* BN, Si_{B} defect in a sheet, substituted fraction x = 1/16: DFT (PBEsol) total spin magnetic moment of the cell 1 μB, maximum local spin moment 0.244 μB